Relaxed structures from a DFT study of these cases, among others:
- a bilayer of SnSSe (Se-Sn-S from the bottom) on SnS2 in AbC AbC stacking; sites lettered from the bottom, anions in capitals, strained to a common lattice
- a bilayer of SnSSe (Se-Sn-S from the bottom) on SnS2 in AbC BcA stacking; sites lettered from the bottom, anions in capitals, strained to a common lattice
- a bilayer of SnSSe (Se-Sn-S from the bottom) on SnS2 midway between AbC AbC and AbC BcA stacking; sites lettered from the bottom, anions in capitals, strained to a common lattice
- a bilayer of SnSSe (Se-Sn-S from the bottom) on SnS2 in AbC CaB stacking; sites lettered from the bottom, anions in capitals, strained to a common lattice
- a bilayer of SnSSe (Se-Sn-S from the bottom) on SnS2 sliding from AbC AbC to AbC BcA stacking; sites lettered from the bottom, anions in capitals, strained to a common lattice
- a bilayer of SnSSe (Se-Sn-S from the bottom) on SnS2 with its upper layer shifted 1/6 of the cell's long diagonal from AbC CaB stacking; sites lettered from the bottom, anions in capitals, strained to a common lattice
- a bilayer of SnSSe (Se-Sn-S from the bottom) on SnS2 with its upper layer shifted 5/12 of the cell's long diagonal from AbC CaB stacking; sites lettered from the bottom, anions in capitals, strained to a common lattice
- a bilayer of SnSSe (Se-Sn-S from the bottom) on SnS2 with its upper layer shifted 7/12 of the cell's long diagonal from AbC CaB stacking; sites lettered from the bottom, anions in capitals, strained to a common lattice

They can include metastable forms, forms that only their symmetry keeps from distorting, and reference structures, such as a clean host or a free molecule. Many lattices were held, and may come from another functional.

A free-standing sheet (3 S, 1 Se and 2 Sn atoms), relaxed in r2SCAN+rVV10:
6
Lattice="3.1994 -1.8472 0 3.1994 1.8472 0 0 0 24" pbc="T T F"
S 0 0 7.095
Sn 2.133 0 8.549
S 4.266 0 10.004
Se 4.266 0 13.829
Sn 0 0 15.444
S 2.133 0 16.906

A free-standing sheet (3 S, 1 Se and 2 Sn atoms), relaxed in r2SCAN+rVV10 with the layers' lateral shift held:
6
Lattice="3.1994 -1.8472 0 3.1994 1.8472 0 0 0 24" pbc="T T F"
S 0.006 0 7.238
Sn 2.136 0 8.693
S 4.258 0 10.148
Se 5.341 0 13.686
Sn 1.063 0 15.301
S 3.193 0 16.762

A free-standing sheet (3 S, 1 Se and 2 Sn atoms), relaxed in r2SCAN+rVV10:
6
Lattice="3.1994 -1.8472 0 3.1994 1.8472 0 0 0 24" pbc="T T F"
S 0 0 7.446
Sn 2.133 0 8.9
S 4.266 0 10.356
Se 0 0 13.478
Sn 2.133 0 15.093
S 4.266 0 16.554

A free-standing sheet (3 S, 1 Se and 2 Sn atoms), relaxed in r2SCAN+rVV10 with the layers' lateral shift held:
6
Lattice="3.1994 -1.8472 0 3.1994 1.8472 0 0 0 24" pbc="T T F"
S 6.395 0 7.407
Sn 2.131 0 8.861
S 4.272 0 10.317
Se 0.526 0 13.517
Sn 2.669 0 15.132
S 4.804 0 16.593

A free-standing sheet (3 S, 1 Se and 2 Sn atoms), relaxed in r2SCAN+rVV10 with the layers' lateral shift held:
6
Lattice="3.1994 -1.8472 0 3.1994 1.8472 0 0 0 24" pbc="T T F"
S 6.396 0 7.371
Sn 2.132 0 8.824
S 4.27 0 10.279
Se 1.062 0 13.554
Sn 3.201 0 15.169
S 5.336 0 16.63

A free-standing sheet (3 S, 1 Se and 2 Sn atoms), relaxed in r2SCAN+rVV10 with the layers' lateral shift held:
6
Lattice="3.1994 -1.8472 0 3.1994 1.8472 0 0 0 24" pbc="T T F"
S 6.398 0 7.385
Sn 2.133 0 8.839
S 4.266 0 10.293
Se 1.599 0 13.541
Sn 3.732 0 15.155
S 5.866 0 16.615

A free-standing sheet (3 S, 1 Se and 2 Sn atoms), relaxed in r2SCAN+rVV10:
6
Lattice="3.1994 -1.8472 0 3.1994 1.8472 0 0 0 24" pbc="T T F"
S 0 0 7.41
Sn 2.133 0 8.863
S 4.266 0 10.317
Se 2.133 0 13.517
Sn 4.266 0 15.13
S 0 0 16.59

A free-standing sheet (3 S, 1 Se and 2 Sn atoms), relaxed in r2SCAN+rVV10 with the layers' lateral shift held:
6
Lattice="3.1994 -1.8472 0 3.1994 1.8472 0 0 0 24" pbc="T T F"
S 6.395 0 7.231
Sn 2.131 0 8.685
S 4.272 0 10.139
Se 3.193 0 13.694
Sn 5.335 0 15.309
S 1.07 0 16.77

A free-standing sheet (3 S, 1 Se and 2 Sn atoms), relaxed in rev-vdW-DF2:
6
Lattice="3.2177 -1.8577 0 3.2177 1.8577 0 0 0 24" pbc="T T F"
S 0 0 7.102
Sn 2.145 0 8.576
S 4.29 0 10.052
Se 4.29 0 13.776
Sn 0 0 15.417
S 2.145 0 16.898

A free-standing sheet (3 S, 1 Se and 2 Sn atoms), relaxed in rev-vdW-DF2 with the layers' lateral shift held:
6
Lattice="3.2177 -1.8577 0 3.2177 1.8577 0 0 0 24" pbc="T T F"
S 0.008 0 7.253
Sn 2.149 0 8.726
S 4.279 0 10.203
Se 5.375 0 13.626
Sn 1.068 0 15.266
S 3.21 0 16.747

A free-standing sheet (3 S, 1 Se and 2 Sn atoms), relaxed in rev-vdW-DF2:
6
Lattice="3.2177 -1.8577 0 3.2177 1.8577 0 0 0 24" pbc="T T F"
S 0 0 7.486
Sn 2.145 0 8.959
S 4.29 0 10.437
Se 0 0 13.393
Sn 2.145 0 15.033
S 4.29 0 16.514

A free-standing sheet (3 S, 1 Se and 2 Sn atoms), relaxed in rev-vdW-DF2 with the layers' lateral shift held:
6
Lattice="3.2177 -1.8577 0 3.2177 1.8577 0 0 0 24" pbc="T T F"
S 6.428 0 7.438
Sn 2.142 0 8.911
S 4.301 0 10.388
Se 0.525 0 13.441
Sn 2.685 0 15.081
S 4.834 0 16.562

A free-standing sheet (3 S, 1 Se and 2 Sn atoms), relaxed in rev-vdW-DF2 with the layers' lateral shift held:
6
Lattice="3.2177 -1.8577 0 3.2177 1.8577 0 0 0 24" pbc="T T F"
S 6.43 0 7.39
Sn 2.143 0 8.863
S 4.298 0 10.339
Se 1.064 0 13.49
Sn 3.22 0 15.13
S 5.369 0 16.61

A free-standing sheet (3 S, 1 Se and 2 Sn atoms), relaxed in rev-vdW-DF2 with the layers' lateral shift held:
6
Lattice="3.2177 -1.8577 0 3.2177 1.8577 0 0 0 24" pbc="T T F"
S 6.433 0 7.394
Sn 2.145 0 8.866
S 4.292 0 10.342
Se 1.607 0 13.487
Sn 3.754 0 15.126
S 5.901 0 16.606

A free-standing sheet (3 S, 1 Se and 2 Sn atoms), relaxed in rev-vdW-DF2:
6
Lattice="3.2177 -1.8577 0 3.2177 1.8577 0 0 0 24" pbc="T T F"
S 0 0 7.416
Sn 2.145 0 8.888
S 4.29 0 10.364
Se 2.145 0 13.466
Sn 4.29 0 15.104
S 0 0 16.583

A free-standing sheet (3 S, 1 Se and 2 Sn atoms), relaxed in rev-vdW-DF2 with the layers' lateral shift held:
6
Lattice="3.2177 -1.8577 0 3.2177 1.8577 0 0 0 24" pbc="T T F"
S 6.432 0 7.236
Sn 2.143 0 8.709
S 4.297 0 10.185
Se 3.211 0 13.643
Sn 5.366 0 15.283
S 1.077 0 16.764

A free-standing sheet (3 S, 1 Se and 2 Sn atoms), relaxed in optB86b-vdW:
6
Lattice="3.2117 -1.8543 0 3.2117 1.8543 0 0 0 24" pbc="T T F"
S 0 0 7.104
Sn 2.141 0 8.578
S 4.282 0 10.055
Se 4.282 0 13.774
Sn 0 0 15.415
S 2.141 0 16.896

A free-standing sheet (3 S, 1 Se and 2 Sn atoms), relaxed in optB86b-vdW with the layers' lateral shift held:
6
Lattice="3.2117 -1.8543 0 3.2117 1.8543 0 0 0 24" pbc="T T F"
S 0.008 0 7.251
Sn 2.145 0 8.725
S 4.271 0 10.202
Se 5.365 0 13.627
Sn 1.066 0 15.268
S 3.204 0 16.749

A free-standing sheet (3 S, 1 Se and 2 Sn atoms), relaxed in optB86b-vdW:
6
Lattice="3.2117 -1.8543 0 3.2117 1.8543 0 0 0 24" pbc="T T F"
S 0 0 7.476
Sn 2.141 0 8.95
S 4.282 0 10.428
Se 0 0 13.402
Sn 2.141 0 15.042
S 4.282 0 16.523

A free-standing sheet (3 S, 1 Se and 2 Sn atoms), relaxed in optB86b-vdW with the layers' lateral shift held:
6
Lattice="3.2117 -1.8543 0 3.2117 1.8543 0 0 0 24" pbc="T T F"
S 6.417 0 7.431
Sn 2.138 0 8.905
S 4.292 0 10.383
Se 0.524 0 13.447
Sn 2.68 0 15.087
S 4.825 0 16.568

A free-standing sheet (3 S, 1 Se and 2 Sn atoms), relaxed in optB86b-vdW with the layers' lateral shift held:
6
Lattice="3.2117 -1.8543 0 3.2117 1.8543 0 0 0 24" pbc="T T F"
S 6.418 0 7.384
Sn 2.139 0 8.858
S 4.289 0 10.335
Se 1.063 0 13.494
Sn 3.214 0 15.134
S 5.359 0 16.615

A free-standing sheet (3 S, 1 Se and 2 Sn atoms), relaxed in optB86b-vdW with the layers' lateral shift held:
6
Lattice="3.2117 -1.8543 0 3.2117 1.8543 0 0 0 24" pbc="T T F"
S 6.422 0 7.388
Sn 2.141 0 8.862
S 4.284 0 10.338
Se 1.604 0 13.491
Sn 3.747 0 15.131
S 5.89 0 16.611

A free-standing sheet (3 S, 1 Se and 2 Sn atoms), relaxed in optB86b-vdW:
6
Lattice="3.2117 -1.8543 0 3.2117 1.8543 0 0 0 24" pbc="T T F"
S 0 0 7.413
Sn 2.141 0 8.886
S 4.282 0 10.362
Se 2.141 0 13.468
Sn 4.282 0 15.106
S 0 0 16.587

A free-standing sheet (3 S, 1 Se and 2 Sn atoms), relaxed in optB86b-vdW with the layers' lateral shift held:
6
Lattice="3.2117 -1.8543 0 3.2117 1.8543 0 0 0 24" pbc="T T F"
S 6.419 0 7.234
Sn 2.139 0 8.708
S 4.289 0 10.184
Se 3.205 0 13.644
Sn 5.356 0 15.285
S 1.075 0 16.766

A free-standing sheet (3 S, 1 Se and 2 Sn atoms), relaxed in LDA:
6
Lattice="3.1665 -1.8282 0 3.1665 1.8282 0 0 0 24" pbc="T T F"
S 0 0 7.172
Sn 2.111 0 8.629
S 4.222 0 10.09
Se 4.222 0 13.744
Sn 0 0 15.364
S 2.111 0 16.828

A free-standing sheet (3 S, 1 Se and 2 Sn atoms), relaxed in LDA with the layers' lateral shift held:
6
Lattice="3.1665 -1.8282 0 3.1665 1.8282 0 0 0 24" pbc="T T F"
S 0.006 0 7.33
Sn 2.114 0 8.787
S 4.213 0 10.248
Se 5.288 0 13.586
Sn 1.052 0 15.206
S 3.16 0 16.67

A free-standing sheet (3 S, 1 Se and 2 Sn atoms), relaxed in LDA:
6
Lattice="3.1665 -1.8282 0 3.1665 1.8282 0 0 0 24" pbc="T T F"
S 0 0 7.598
Sn 2.111 0 9.055
S 4.222 0 10.52
Se 0 0 13.316
Sn 2.111 0 14.937
S 4.222 0 16.401

A free-standing sheet (3 S, 1 Se and 2 Sn atoms), relaxed in LDA with the layers' lateral shift held:
6
Lattice="3.1665 -1.8282 0 3.1665 1.8282 0 0 0 24" pbc="T T F"
S 6.324 0 7.549
Sn 2.108 0 9.005
S 4.234 0 10.469
Se 0.515 0 13.366
Sn 2.643 0 14.987
S 4.759 0 16.451

A free-standing sheet (3 S, 1 Se and 2 Sn atoms), relaxed in LDA with the layers' lateral shift held:
6
Lattice="3.1665 -1.8282 0 3.1665 1.8282 0 0 0 24" pbc="T T F"
S 6.326 0 7.487
Sn 2.109 0 8.944
S 4.231 0 10.406
Se 1.045 0 13.429
Sn 3.169 0 15.049
S 5.285 0 16.512

A free-standing sheet (3 S, 1 Se and 2 Sn atoms), relaxed in LDA with the layers' lateral shift held:
6
Lattice="3.1665 -1.8282 0 3.1665 1.8282 0 0 0 24" pbc="T T F"
S 6.33 0 7.489
Sn 2.111 0 8.945
S 4.225 0 10.406
Se 1.58 0 13.429
Sn 3.695 0 15.048
S 5.808 0 16.511

A free-standing sheet (3 S, 1 Se and 2 Sn atoms), relaxed in LDA:
6
Lattice="3.1665 -1.8282 0 3.1665 1.8282 0 0 0 24" pbc="T T F"
S 0 0 7.522
Sn 2.111 0 8.977
S 4.222 0 10.437
Se 2.111 0 13.397
Sn 4.222 0 15.016
S 0 0 16.478

A free-standing sheet (3 S, 1 Se and 2 Sn atoms), relaxed in LDA with the layers' lateral shift held:
6
Lattice="3.1665 -1.8282 0 3.1665 1.8282 0 0 0 24" pbc="T T F"
S 6.331 0 7.306
Sn 2.109 0 8.763
S 4.226 0 10.223
Se 3.162 0 13.611
Sn 5.28 0 15.231
S 1.058 0 16.695

A free-standing sheet (3 S, 1 Se and 2 Sn atoms), relaxed in r2SCAN+rVV10 with the layers' lateral shift held:
6
Lattice="3.1994 -1.8472 0 3.1994 1.8472 0 0 0 24" pbc="T T F"
S 3.197 1.842 7.32
Sn 2.132 -0.003 8.774
S 4.27 0.008 10.228
Se 1.063 0.453 13.605
Sn 3.201 0.465 15.22
S 5.335 0.468 16.681
